Calculated properties

With r2SCAN+rVV10, we obtain for the reaction Co(C5H5)(CO)* → Co(C5H5)* + CO* (further dissociation; following CoCp(CO)2 → Co(C5H5)(CO)* + CO*; the grafted Co is bonded to three Al of the surface) on Al(111) surface, no adsorbates or surface termination groups (in-plane supercell area 1.10 nm²) a R(Co-C) in the transition-state geometry, bond broken of 2.56 Å and a lower limit of the transition-state imaginary frequency of 144 cm⁻¹. With r²SCAN, we obtain for the hafnium–vacancy complex (Hf_{Y}–V_{O}) in cubic Y2O3 in Ia-3 (ground-state configuration in each charge state) (remark: not checked against measurements) a relaxation volume in charge state 0 of -4.9 Å^3. Calculations on magnesium-doped ZrO2 in the polar Pca2_1 phase, Mg on 6.25% of cation sites with compensating V_O on 3.12% of O sites ((001) film, equibiaxial strain 0%, one SQS realization (Zr30Mg2O62), lowest unconstrained path found for polarization switching in 32 f.u.) with HSE06 on r2SCAN+rVV10 geometries (remark: the polar phase is strongly distorted) yield a computed bandgap (at the transition state) of 5.48 eV. Calculations on a-In-Ga-O (In:Ga = 2:1) containing an O_i defect (where it rests as peroxide at charge 0, bond lengths O–In 2.18, 2.23, 2.26 Å on one oxygen end and O–In 2.17, 2.43, 2.56 Å on the other) with HSE06 (relaxed in HSE06) (remark: a learned potential made the glass; not checked against measurements, and a related check on crystals missed; one site in one model) yield a (0/-2) charge transition level above the VBM of 1.58 eV. Calculations on an O vacancy near the interface of amorphous SiO2 on β-Ga2O3(-201) (3.1 Å into the amorphous SiO2 from interface 2, at a site bonded to 2 Si) with HSE (remark: one site in one model; one charge is only metastable; includes a wider rearrangement of the stack; its rebonding leaves an atom further out short of a bond; not converged with the cell's size; this method missed its lab check) yield an ε(+2/+1) above the β-Ga2O3 valence band maximum of 4.48 eV, a transition level below conduction band of β-Ga2O3 (+2/+1) of -0.28 eV, a thermodynamic transition level ε(+2/+1) relative to the valence band maximum of amorphous SiO2 of 4.93 eV and a (+2/+1) charge transition level below the CBM of amorphous SiO2 of 2.54 eV. Calculations on an O atom (bonded to 4 In; 3.06 Å from the defect) at an O vacancy (charge +2; the missing O was bonded to 3 In; nearest metals In at 2.3 Å, In at 2.4 Å, In at 2.4 Å, In at 3.2 Å and In at 3.5 Å) in amorphous In-Zn mixed oxide with a molar In-to-Zn ratio of 5:1 with HSE06 on r2SCAN geometries (remark: such values missed their lab check; a learned potential made the glass) yield a NQCC C_Q for ¹⁷O of -0.99 MHz. With PBEsol ΔSCF on HSE06 geometries, we obtain for a Zn atom (bonded to 3 O at 1.83 to 2.08 Å and 1 N at 2.02 Å; bonded to the added N; 0.2 Å into the amorphous InGaZnO4 from the interface) at N on O's site with added H (charge 0; 0.7 Å into the amorphous InGaZnO4 from the interface) in a stack of amorphous Al2O3 on amorphous InGaZnO4 (remark: atoms' shifts narrowly missed their lab check; one small model of the interface; includes a wider rearrangement of the stack) a Zn 2p CLS vs. the same atom with the defect absent of 0.45 eV, a Zn 2p chemical shift due to initial-state effects, relative to the same atom in the defect-free system of 0.63 eV and a final-state (screening) contribution to the Zn 2p binding energy shift relative to the same atom in the defect-free structure of -0.18 eV. With r2SCAN+rVV10, we obtain for a free-standing (10-11) film of 6 cation layers cut from hexagonal (P-3m1) La2O3 (indexed on a 3.9 × 3.9 × 6.1 Å cell, 2×1 cell, with 3 HF taken up on each face per 55 Å² cell) (remark: not checked against measurements) a diagonal component of the surface stress tensor along the 7.86 Å cell edge (tension positive) of 1.28 N/m, a surface stress τ transverse to the 7.86 Å unit-cell edge (τ > 0 tensile) of 0.60 N/m and a shear surface stress along the 7.86 Å cell edge (absolute value) of 0.13 N/m. Calculations on an N atom (in H7NSi3; bonded to 3 Si) of reacted trisilylamine (split into H8NSi3 (on Hf and O) and H (on Hf)) on clean m-HfO2(001) (adsorbed at an areal density of 0.95/nm²) with r2SCAN ΔSCF on r2SCAN+rVV10 geometries (remark: not checked against measurements; the surface is metastable, as it has a lower form; other products may be lower) yield a N 1s XPS peak shift in binding energy, referenced to N with 3 bonded Si neighbours in SiH3(NSi2H6) vapour of -0.80 eV, a N 1s initial-state shift vs. N bound to 3 Si in SiH3(NSi2H6)(g) of 0.57 eV and a final-state contribution to the N 1s core-level shift relative to N bonded to 3 Si in gas-phase SiH3(NSi2H6) of -1.37 eV. With r2SCAN on HSE06 geometries, we obtain for B on Si's site next to vanadium (V, which isn't a vacancy) on Si's site in 4H-SiC in P63mc (4H polytype, charge -1, spin 1/2, on the hexagonal site of Si and the quasi-cubic site of Si, about C1 symmetry, nucleus: V with 4 C at 1.95 to 2.02 Å, part of the defect and with the most spin) a Voronoi atomic spin population ρ of 0.976 electrons. With rev-vdW-DF2, we obtain for the reaction Al(CH3)3* → Al(CH3)2* + CH3* on Al-terminated θ-CuAl2(001) precovered with 2.2 Me-amd per nm² (1.83 nm² cell, Me-amd: N,N'-dimethylacetamidinate) (remark: this method puts whole depositions too far uphill; the layer has a lower arrangement that the search missed) a ΔE_rxn (species adsorbed separately) of -0.23 eV. Calculations on an O atom (bonded to 2 In and 1 Ga; 3.00 Å from the defect) at an O vacancy (charge 0; the missing O was bonded to 3 In and 1 Zn; nearest metals In at 1.9 Å, In at 2.2 Å, Zn at 2.5 Å, In at 2.6 Å and Ga at 3.2 Å) in amorphous In-Ga-Zn oxide (In:Ga:Zn = 4:1:1) with r²SCAN (remark: such values missed their lab check; a learned potential made the glass) yield a NQCC C_Q for ¹⁷O of 5.24 MHz and a η (EFG) of 0.23. With PBEsol on r2SCAN+rVV10 geometries, we obtain for a wurtzite Al0.67Sc0.33N(0001) capacitor with short-circuited Pt(111) electrodes (8 cation planes thick, ordered alloy with zigzag chains of the rarer cation, fcc Pt strained to fit the film, abrupt single-domain model, with Ti in place of the metal of the electrode's first plane at its top interface, at the bottom electrode) (remark: the same calculation in r2SCAN+rVV10 missed its lab check; an electrode reconstructed; includes any change in the interface's bonding) an electron barrier with polarization pointing away from the electrode minus that with it pointing toward the electrode of -0.55 eV. With r2SCAN+rVV10//rev-vdW-DF2, we obtain for CoCp(CO)2 adsorbed on Co/Si-terminated CoSi(100) precovered with 15.4 H per nm² (slab cell with a surface area of 1.56 nm²) (remark: the same calculation in rev-vdW-DF2 missed its lab check on clean surfaces; the slab's lower magnetic state isn't used) an Ead (negative = bound) of -1.68 eV and a ΔE_ads relative to the clean surface (positive = weaker adsorption) of 0.82 eV. With DD-PBE0 on HSE06 geometries, we obtain for the chlorine–gallium complex (Cl_{O}–Ga_{Al}) in α-Al2O3 in R-3c (charge +2, spin 1/2, about C1 symmetry, nucleus: O with 3 Al at 1.87 to 2.04 Å and 1 Ga at 2.11 Å, 2.64 Å from the atom with the most spin) a ¹⁷O hyperfine coupling (Axx + Ayy + Azz)/3 of -4.28 MHz, an anisotropic ¹⁷O hyperfine coupling constant b (A∥ = a + 2b) of -4.68 MHz and a Voronoi atomic spin population ρ of 0.024 electrons. With HSE06-D3(BJ)//r2SCAN+rVV10 with a ωB97M-V cluster correction, we obtain for the etch step (*O)3SiCl + HF(g) + H2O(g) → (*O)2SiClF + *OH + H2O(g) (HF breaking the Si-O back bond, with H2O as the proton's relay) on Cl-terminated α-cristobalite SiO2(101) (4.9 Cl nm⁻²) (A_cell = 1.63 nm²) (remark: not checked against measurements; a better way to the gas may need less; the product is barely a minimum) a desorption energy of the gas-phase product of 0.34 eV. With r2SCAN+rVV10, we obtain for Sb-for-Si substitutional defect at the coincidence heterointerface between C54 TiSi2(001) and two stacked graphene sheets (coverage one atom per 0.59 nm², 1:4 matching of surface cells, rotation 0.1°, graphene strain -2.8% and -3.4%, lattice setting a ≤ b ≤ c) (remark: the same calculation in r2SCAN missed its lab check; an idealized interface, with no sites tried inside the graphene; the fracture surfaces are metastable) a Rice-Wang work-of-separation change ΔW_sep per segregated atom ending up on the exposed graphene (positive if strengthening) of 3.92 eV and a ΔW_sep per area, solute on the graphene fracture surface of 1.07 J/m². Calculations on the reaction Hf(N(CH3)2)3Cp(g) + 1/2 Si2Cl6(g) → HfSi(s) + 4 C2H4(g) + 3 HCN(g) + 1/2 H2(g) + 3 HCl(g) with RPBE//rev-vdW-DF2 (remark: this method missed its lab check, putting depositions too far uphill) yield an electronic energy of reaction of 8.35 eV, a Gibbs reaction energy at 200 °C, all gases at 1 bar each of 0.97 eV, a Gibbs reaction energy at 300 °C, all gases at 1 bar each of -0.38 eV and a Gibbs reaction energy at 400 °C, all gases at 1 bar each of -1.71 eV. Calculations on NiCl2 adsorbed on Ni(111) with rev-vdW-DF2 yield a ΔZPE of adsorption of 0.02 eV, a Bader net charge Q_ads of -0.54 e, a work function shift on adsorption at 1 adsorbate per 0.85 nm² of -0.09 eV and a maximum harmonic vibrational wavenumber of the adsorbate of 341 cm⁻¹. Calculations on Ga on Zr's site next to N on O's site in monoclinic ZrO2 in P21/c (charge -1, spin 1/2, on the O site with 3 Zr at a mean 2.09 Å, about C1 symmetry, nucleus: Zr with 6 O at 2.04 to 2.27 Å and 1 N at 2.20 Å, 2.2 Å from the atom with the most spin) with DD-PBE0 on HSE06 geometries (remark: this charge is never the stable one) yield a quadrupolar coupling constant of ⁹¹Zr of -21.4 MHz and a Voronoi atomic spin population ρ of -0.001 electrons. Calculations on monoclinic (P21/c) Hf0.5Zr0.5O2 with La on 3.12% of the cation sites and H on 1.56% of the anion sites (stress-free, one quasi-random Zr16Hf15LaO63H cell) with r2SCAN+rVV10 yield a mean Z* of La of 4.17 e, a mean Z* of Hf of 5.18 e, a mean Z* of Zr of 5.25 e, a mean Z* of O of -2.62 e and a mean Z* of H of -0.94 e. Calculations on the splitting of surface-bound SiH4 into surface-bound SiH3 and H on the Ni/Si-terminated (111) face of NiSi already carrying 6.9 adsorbed chlorine atoms per square nanometer (slab cell with a surface area of 1.16 nm²) with harmonic transition-state theory on r2SCAN+rVV10//rev-vdW-DF2 (remark: the same calculation in rev-vdW-DF2 missed its lab check on clean surfaces' barriers; the layer rearranges into a higher form than its reference, and a lower one may exist) yield a common logarithm of the rate constant of the back reaction in s⁻¹ per site, at 300 °C and unit coverages of 7.4. Calculations on C substituting for Ga near the Si3N4/GaN interfaces on both polar faces (0.5 Å into the GaN from its (0001) gallium-face interface with Si3N4 (interface 1)) with HSE (remark: one site in one model; includes a wider rearrangement of the stack; this method missed its lab check) yield an ε(+1/-1) − E_VBM, GaN of 2.97 eV. Calculations on an O atom (neighbours In at 2.06 Å (which has 6 O), In at 2.06 Å (5 O), In at 2.17 Å (6 O)) in amorphous In-Ga mixed oxide with a molar In-to-Ga ratio of 3:1 (pristine, quenched model 8, 1 eV broadening, energies calibrated against the measured ZnO peak) with r2SCAN with half a core hole (remark: not checked against measurements; a learned potential made the glass) yield a peak absorption cross section at the oxygen K edge (1st peak out of 2) of 1.04 Mb and a peak absorption cross section at the oxygen K edge (2nd peak out of 2) of 1.01 Mb.